stannite ZnAg2SnTe4 | PBEsol | incompressibility: 47 GPa